Calculated properties

r2SCAN+rVV10 gives an unsupported (001) nanosheet comprising 6 cationic layers of orthorhombic Pca21-HfO2 (polar c axis, 1 NH3 adsorbed on each surface per 26 Å² cell, surfaces labeled by the as-cut polarization) (remark: not checked against measurements; the film left that phase as it relaxed, and what it became depends on the search) an average Bader charge on the cations of cation plane 1, counting from the surface with positive polarization charge of 2.57 e, an average Bader charge on the cations of cation plane 2, counting from the surface with positive polarization charge of 2.64 e, an average Bader charge on the cations of cation plane 3, counting from the surface with positive polarization charge of 2.64 e, an average Bader charge on the cations of cation plane 4, counting from the surface with positive polarization charge of 2.64 e, an average Bader charge on the cations of cation plane 5, counting from the surface with positive polarization charge of 2.64 e and an average Bader charge on the cations of cation plane 6, counting from the surface with positive polarization charge of 2.57 e. r2SCAN+rVV10 gives an unsupported (101) nanosheet comprising 8 cationic layers of orthorhombic Pca21-ZrO2 (polar c axis, coverage of 3 NH3 per 37 Å² on each face) (remark: not checked against measurements; it may have no barrier to the lower form; only metastable) an average Bader charge on the cations of cation plane 1, counting from the surface with positive polarization charge of 2.64 e, an average Bader charge on the cations of cation plane 2, counting from the surface with positive polarization charge of 2.66 e, an average Bader charge on the cations of cation plane 3, counting from the surface with positive polarization charge of 2.68 e, an average Bader charge on the cations of cation plane 4, counting from the surface with positive polarization charge of 2.68 e, an average Bader charge on the cations of cation plane 5, counting from the surface with positive polarization charge of 2.68 e and an average Bader charge on the cations of cation plane 6, counting from the surface with positive polarization charge of 2.69 e. r2SCAN+rVV10 predicts that an unsupported (111) nanosheet comprising 5 cationic layers of orthorhombic Pca21-Hf0.5Zr0.5O2 (polar axis c, Hf and Zr in alternate planes, at -3% biaxial strain, with 1 × (OH⁻ added on the positive face and H⁺ added on the negative face) per 43 Å² cell) (remark: not checked against measurements) has an average Bader charge on the cations of cation plane 1, counting from the surface with positive polarization charge of 2.64 e, an average Bader charge on the cations of cation plane 2, counting from the surface with positive polarization charge of 2.66 e, an average Bader charge on the cations of cation plane 3, counting from the surface with positive polarization charge of 2.66 e, an average Bader charge on the cations of cation plane 4, counting from the surface with positive polarization charge of 2.67 e and an average Bader charge on the cations of cation plane 5, counting from the surface with positive polarization charge of 2.64 e.